We ran r²SCAN-D4//ωB97X-D3(BJ) on the gas-phase conversion of HfFI3 to HfI4 via protonolysis by HI with release of HF (remark: the same calculation in ωB97M-V missed its lab check on activation energies; the saddle lies below the separated products) and found that its singlet TS enthalpy relative to isolated reactants (T = 298 K) is 36.8 kJ mol⁻¹. We ran r²SCAN-D4//ωB97X-D3(BJ) on the gas-phase dissociative ionization e⁻ + ScCl2(OSiMe3) → ScCl2⁺ + OSiMe3 + 2 e⁻ (remark: not checked against measurements) and found that its Eth (thermochemical, 0 K) is 12.69 eV. When adsorbed CH3CHI on Ru(0001) bearing 1.3 preadsorbed 2,3-dimethylbutadiene (dmbd) molecules per nm² (1.59 nm² cell, dmbd: 2,3-dimethylbutadiene) is calculated with RPBE//rev-vdW-DF2 (remark: the same calculation in rev-vdW-DF2 missed its lab check on clean surfaces; the clean surface's cell may differ in width), the adsorption energy penalty vs. the clean surface (positive = weaker binding) is 0.03 eV. We ran G0W0@ωB97X-D3(BJ)//ωB97X-D3(BJ) on gaseous Si(iBu)F3 (name: trifluoro(isobutyl)silane) and found that its vertical ionization energy from occupied level 7 (counted from the HOMO, degenerate levels as one) is 15.1 eV, its vertical ionization energy from occupied level 8 (counted from the HOMO, degenerate levels as one) is 15.4 eV, its vertical ionization energy from occupied level 9 (counted from the HOMO, degenerate levels as one) is 15.5 eV, its vertical ionization energy from occupied level 10 (counted from the HOMO, degenerate levels as one) is 15.8 eV, its vertical ionization energy from occupied level 11 (counted from the HOMO, degenerate levels as one) is 15.9 eV and its vertical ionization energy from occupied level 12 (counted from the HOMO, degenerate levels as one) is 16.5 eV. We ran r²SCAN+rVV10 on a surface Pd atom (bonded to H and 9 Pd, and to Si of the adsorbate; 0.1 Å above the adsorbate-free surface's top heavy atom) beside reacted SiH4 (split into SiH (on Pd) and 3 × H (on Pd)) on pristine palladium (111) substrate (coverage 0.95 per nm²) (remark: other products may be lower) and found that its r(Pd-H) is 1.85 Å, its Pd-Pd bond length (min) is 2.72 Å, its maximum Pd–Pd bond length is 2.90 Å and its Pd–Si bond length to the adsorbate is 2.23 Å. We ran DD-PBE0 on HSE06 geometries on substitutional Co on the Y site in C-type Y2O3 (charge +2, spin 3, on the Y site with 6 O at a mean 2.28 Å, about C1 symmetry, nucleus: O with 1 Co at 1.83 Å and 3 Y at 2.40 to 2.46 Å, 1.83 Å from the atom with the most spin) (remark: a lower, rearranged state exists) and found that its ¹⁷O Fermi contact term is -12.4 MHz, its ¹⁷O anisotropic hfi parameter (A∥ − a)/2 is -3.30 MHz, its ¹⁷O quadrupolar coupling constant CQ is -3.26 MHz and its atomic spin population (Voronoi partitioning) is 0.373 electrons. We ran HSE06-D3(BJ)//r²SCAN+rVV10 on the reaction Ti* + 2 Al(C2H5)3(g) → [2 Al in Ti's place, with 2 C2H5 adsorbed]* + Ti(C2H5)4(g) at a top Ti atom (originally bonded to 5 O) on clean rutile TiO2(110) surface (1.15 nm² cell) (remark: not checked against measurements; a state may be metastable; sensitive to the slab's thickness; the new atom lies far from the old one's site) and found that its conversion-step reaction energy (negative = exothermic) is -2.54 eV. When the etch reaction ScF3(s) + 2 CH3COOH(g) → ScF(CH3COO)2(g) + 2 HF(g) of bulk ScF3 crystal [Pm-3m] is calculated with ωB97M-V//r²SCAN+rVV10 (remark: only r2SCAN+rVV10 has a lab check's verdict), the net reaction energy per atom removed is 3.16 eV. We ran LAK on r²SCAN geometries on an O atom (bonded to 2 In and 2 Zn; 3.89 Å from the defect) at interstitial H (charge -1; as a hydroxyl; nearest metals Zn at 2.6 Å, Zn at 2.6 Å, In at 2.7 Å, In at 2.7 Å and Zn at 3.0 Å) in amorphous indium zinc oxide with an atomic In:Zn ratio of 1:1 (remark: such values missed their lab check; a learned potential made the glass; it may ionize in a larger cell; metals trap two of the electrons, and in HSE06 such forms are almost never as stable as charge +1; includes a lasting rearrangement of the glass; the sign means little, as η is near 1) and found that its C_Q (e²qQ/h) of ¹⁷O is 2.36 MHz. We ran rev-vdW-DF2 on r²SCAN+rVV10 geometries on the reaction Si-O + NH3 → Si-NH2 + H-O of one molecule with one Si-O bond in amorphous-phase La2Si2O7 (at one 1.62 Å bond picked for a low transition state, with the attacked Si bonded to 4 O, and the leaving O to 1 Si and 2 La at angles of 85° and 125° to the bond) (remark: barely checked against measurements; a learned potential made the glass; other bonds change too; probably about 0.2 eV too low, to judge by coupled cluster on molecules; the search is unsure in glasses with a metal; the highest of 3 saddles; a higher saddle may lie on the way) and found that its reaction barrier measured from the free molecule and the empty glass is 0.53 eV. When a Ga atom (bonded to 4 O at 1.80 to 1.91 Å) (the highest in coupling of 3 such) in amorphous indium gallium oxide with an atomic In:Ga ratio of 1:2 (defect-free, quenched sample 7) is calculated with LAK on r²SCAN geometries (remark: such values missed their lab check; a learned potential made the glass), the ⁷¹Ga NMR quadrupolar coupling parameter C_Q is 16.4 MHz. When interstitial Cu inside the layer in free-standing monolayer 1T-PtSe2 is calculated with HSE (remark: the same atoms are lower as another defect; a charge is only barely stable; such values missed their lab check), the trap level Et − Ev (0/+1) is 0.04 eV, the trap depth Ec − Et (0/+1) is 1.94 eV and the defect level ε(+1/0) with respect to the vacuum level is -6.09 eV.